compound & system & functional & remark & O 1s core-level binding energy (CLBE, from the surface's pre-adsorption vacuum level, aligned to one measured peak) [eV] & XPS chemical shift of O 1s from the substrate component [eV] \\
\hline
am-HfO$_{2}$ with a surface OH concentration of 6.7 per nm² & surface O atom (bonded to 3 Hf, and to Si of the adsorbate; 3.5 Å below the adsorbate-free surface's top heavy atom) beside intact adsorbed SiH3Cl, areal coverage of 0.84 per square nanometer & HSE06 ΔSCF on r2SCAN+rVV10 geometries & its lab check passed, but had no case like this; one small patch, and a learned potential made the glass; at best metastable, as a reacted form is lower & 535.28 & 0.93 \\
am-SiO$_{2}$ with a surface OH concentration of 4.1 per nm² & surface O atom (bonded to Si, and to Al of the adsorbate; 0.7 Å below the adsorbate-free surface's top heavy atom; one of 2 alike) beside the adsorbed product of the step O-H* + (O)2AlMe* → (O)3Al* + CH4 (earlier: AlMe3 monomer binds at O-H and loses Me as CH4, then the grafted group loses Me as CH4 to another O-H), areal coverage of 0.69 per square nanometer & PBEsol ΔSCF on r2SCAN+rVV10 geometries & its lab check passed, but had no case like this; one small patch, and a learned potential made the glass; the surface is metastable, as it has a lower form; the product may have lower forms & 537.95 & -0.21 \\
hydroxylated monoclinic ZrO2(001), with 7.5 bridging OH per nm² & surface O atom (bonded to 2 Zr, and to Hf of the adsorbate; 0.7 Å below the adsorbate-free surface's top heavy atom; one of 2 alike) beside the adsorbed product of the step O-Hf(NMe2)3* + H2O → O-Hf(NMe2)2(OH)* + HNMe2 (earlier: Hf(NMe2)4 binds at O-H and loses NMe2 as HNMe2), coverage 0.93 per nm² & PBEsol ΔSCF on r2SCAN+rVV10 geometries & its lab check passed, but had no case like this; the product may have lower forms & 534.76 & -0.37 \\